HfZr₅Co₆ intermetallic (Immm, #71)
functional: r2SCAN meta-GGA
electrons per atom (filled shells, Hf 5d): 3.1
band centre from the Fermi level (filled shells, Hf 5d): -2.49 eV
electrons per atom (filled shells, Zr 4d): 3.2
band centre from the Fermi level (filled shells, Zr 4d): -2.44 eV
electrons per atom (filled shells, Co 3d): 7.7
band centre from the Fermi level (filled shells, Co 3d): -2.47 eV

Ag₂HgBr₃Cl (Cm, #8)
functional: r2SCAN+rVV10
electrons per atom (filled shells, Ag 4d): 9.9
band centre from the valence band top (filled shells, Ag 4d): -2.35 eV
electrons per atom (filled shells, Hg 5d): 10
band centre from the valence band top (filled shells, Hg 5d): -6.38 eV
electrons per atom (filled shells, Br 4p): 5.5
band centre from the valence band top (filled shells, Br 4p): -2.62 eV

La3CuGa2 (Pnma)
functional: r2SCAN meta-GGA
electrons per atom (filled shells, Ga 4s): 1.2
band centre from the Fermi level (filled shells, Ga 4s): -5.87 eV
electrons per atom (filled shells, Ga 4p): 2.3
band centre from the Fermi level (filled shells, Ga 4p): -1.22 eV

Ti₂WGa intermetallic (P4/mmm, #123)
functional: r2SCAN meta-GGA
electrons per atom (filled shells, Ga 4p): 2.6
band centre from the Fermi level (filled shells, Ga 4p): -2.61 eV

PtCuAl2 (Fm-3m)
functional: r2SCAN meta-GGA
electrons per atom (filled shells, Pt 5d): 9.1
band centre from the Fermi level (filled shells, Pt 5d): -4.79 eV
electrons per atom (filled shells, Cu 3d): 9.7
band centre from the Fermi level (filled shells, Cu 3d): -4.04 eV
electrons per atom (filled shells, Al 3p): 2.4
band centre from the Fermi level (filled shells, Al 3p): -4.93 eV

NiGaAm₃S₇ (nickel gallium americium sulfide) (P6₃, #173)
functional: r2SCAN meta-GGA
electrons per atom (filled shells, Ni 3d): 8.5
band centre from the valence band top (filled shells, Ni 3d): -2.57 eV
electrons per atom (filled shells, Ga 4s): 0.9
band centre from the valence band top (filled shells, Ga 4s): -7.89 eV
electrons per atom (filled shells, Ga 4p): 1.6
electrons per atom (filled shells, Am 6d): 1.9

Ba₂In₃Ga₅ intermetallic (P-4m2, #115)
functional: r2SCAN meta-GGA
electrons per atom (filled shells, Ba 5p): 5.9
band centre from the Fermi level (filled shells, Ba 5p): -13.99 eV
electrons per atom (filled shells, In 5s): 1.1
band centre from the Fermi level (filled shells, In 5s): -5.91 eV
electrons per atom (filled shells, In 5p): 2.2
band centre from the Fermi level (filled shells, In 5p): -3.08 eV

CoGaTeO₆ (P4₂nm, #102)
functional: r2SCAN+U
electrons per atom (filled shells, Co 3d): 7.1
band centre from the valence band top (filled shells, Co 3d): -2.30 eV
electrons per atom (filled shells, Ga 4s): 0.5
band centre from the valence band top (filled shells, Ga 4s): -6.58 eV
electrons per atom (filled shells, Ga 4p): 0.7
band centre from the valence band top (filled shells, Ga 4p): -4.60 eV

BaRhIn₅ intermetallic (P4/mmm, #123)
functional: r2SCAN meta-GGA
electrons per atom (filled shells, Ba 5p): 5.9
band centre from the Fermi level (filled shells, Ba 5p): -13.16 eV
electrons per atom (filled shells, Rh 4d): 8.5
band centre from the Fermi level (filled shells, Rh 4d): -2.15 eV
electrons per atom (filled shells, In 5s): 1.3
band centre from the Fermi level (filled shells, In 5s): -5.13 eV

Sc₄IrZnGa₂ intermetallic (R-3m, #166)
functional: r2SCAN meta-GGA
electrons per atom (filled shells, Sc 3d): 1.9
band centre from the Fermi level (filled shells, Sc 3d): -2.21 eV
electrons per atom (filled shells, Ir 5d): 8.0
band centre from the Fermi level (filled shells, Ir 5d): -3.10 eV
electrons per atom (filled shells, Zn 3d): 9.9
band centre from the Fermi level (filled shells, Zn 3d): -7.50 eV

Ca₂Cu₂Ag intermetallic (P4/mbm, #127)
functional: r2SCAN meta-GGA
electrons per atom (filled shells, Cu 3d): 9.9
band centre from the Fermi level (filled shells, Cu 3d): -3.00 eV
electrons per atom (filled shells, Ag 4d): 9.9
band centre from the Fermi level (filled shells, Ag 4d): -4.84 eV

Pd6Au5S (Immm)
functional: r2SCAN meta-GGA
electrons per atom (filled shells, Pd 4d): 9.3
band centre from the Fermi level (filled shells, Pd 4d): -2.53 eV
electrons per atom (filled shells, Au 5d): 9.7
band centre from the Fermi level (filled shells, Au 5d): -3.97 eV
electrons per atom (filled shells, S 3p): 4.2
band centre from the Fermi level (filled shells, S 3p): -5.98 eV

CsMnP (cesium manganese phosphide) (P4/nmm, #129)
functional: r2SCAN+rVV10
electrons per atom (filled shells, Cs 5p): 5.9
band centre from the valence band top (filled shells, Cs 5p): -10.13 eV
electrons per atom (filled shells, Mn 3d): 5.5
band centre from the valence band top (filled shells, Mn 3d): -2.84 eV
electrons per atom (filled shells, P 3p): 4.6
band centre from the valence band top (filled shells, P 3p): -2.45 eV

Hf₃Co₂Ni intermetallic (Cmmm, #65)
functional: r2SCAN meta-GGA
electrons per atom (filled shells, Hf 5d): 3.2
band centre from the Fermi level (filled shells, Hf 5d): -2.68 eV
electrons per atom (filled shells, Co 3d): 7.8
band centre from the Fermi level (filled shells, Co 3d): -2.56 eV
electrons per atom (filled shells, Ni 3d): 8.8
band centre from the Fermi level (filled shells, Ni 3d): -2.50 eV

C₃H₁₀I₃NO₃Pb (C2, #5)
functional: r2SCAN+rVV10
electrons per atom (filled shells, Pb 6p): 1.6
band centre from the valence band top (filled shells, Pb 6p): -3.12 eV
electrons per atom (filled shells, C 2p): 2.5
band centre from the valence band top (filled shells, C 2p): -5.77 eV
electrons per atom (filled shells, O 2p): 4.7
band centre from the valence band top (filled shells, O 2p): -5.04 eV

Tb(HSeO₃)(SeO₃)·2H₂O (P2₁2₁2₁, #19)
functional: r2SCAN+rVV10
electrons per atom (filled shells, Tb 5d): 1.2
band centre from the valence band top (filled shells, Tb 5d): -3.14 eV
electrons per atom (filled shells, H 1s): 0.4
band centre from the valence band top (filled shells, H 1s): -6.31 eV
electrons per atom (filled shells, Se 4p): 2.1
band centre from the valence band top (filled shells, Se 4p): -4.49 eV